[r²SCAN shifted to the HSE06 gap with spin–orbit coupling] rhombohedral K2ICl (space group R-3m): n⊥c (λ = 589 nm) = 1.68, index of refraction for c-polarized light (589 nm) = 1.69